{"compound": "trigonal Al2CuPt3", "space_group": "P3m1, No. 156", "system": "+2.4% biaxial strain parallel to (0001)", "method": "r2SCAN meta-GGA", "remark": "without LO-TO splitting", "top optical phonon [cm⁻¹]": 399}